DFT results

PBEsol+DMFT gives FeCo3B4 in Pm (-1.5% uniaxial strain along [010]) a largest lasting moment of a d shell in the paramagnet of 0.575 μB, a largest instantaneous moment of a d shell of 1.771 μB and a mass enhancement of the quasiparticles of 1.635.

PBEsol+DMFT gives FeB2 in P6/mmm a largest lasting moment of a d shell in the paramagnet of 0.440 μB, a largest instantaneous moment of a d shell of 1.701 μB and a mass enhancement of the quasiparticles of 1.504.